formula & symmetry & case & method & remark & result \\
\hline
silver thiophosphate (Ag$_3$PS$_4$) & Pmn2$_1$ & - & r2SCAN+SOC & - & intrinsic a-axis thermopower at 900 K -488 uV/K; intrinsic Seebeck coefficient along the b axis at 900 K -715 uV/K; intrinsic c-axis thermopower at 900 K -777 uV/K \\
NaCl-type yttrium arsenide & - & hole transport & r2SCAN+SOC & The undoped crystal's own electrons and holes change the coefficient by 10 μV/K or more up to 10²⁰ per cm³ at 300 K, up to 10²⁰ at 600 K and up to 10²¹ at 900 K, and the second set's often at heavier doping and lower temperature too. Those values, of which some even have their sign reversed, hang on the overlap, and on giving electrons and holes the same relaxation time. r2SCAN can close a real gap. HSE06 gives these bands no gap & thermopower at 300 K for a doping level of 1e+18 cm⁻³ -10 uV/K; thermopower at 300 K for a doping level of 1e+19 cm⁻³ -10 uV/K; thermopower at 300 K for a doping level of 1e+20 cm⁻³ -8 uV/K; thermopower at 300 K for a doping level of 1e+21 cm⁻³ 18 uV/K \\